Simulation summary

Compound  Symmetry  Case  Method  Result
K2Pb2O3  I213  -  HSE06  theoretical band gap Eg 2.34 eV
Li4Ni3Sn3Sb2O16  Cm  -  r²SCAN+U  min ω_opt(Γ) 93 cm^-1
Cu2MgSiTe4  I-42m  gap: HSE06  r²SCAN with the gap of HSE06, with independent particles  largest principal value of the long-wavelength refractive index n∞ 2.96; Wemple–DiDomenico oscillator energy 3.9 eV
Ca5ZnO6  C2/m  -  r²SCANh  optical permittivity ε_opt 3.58; min ω_opt(Γ) 49 cm^-1; ω_max(Γ) with LO–TO splitting 586 cm^-1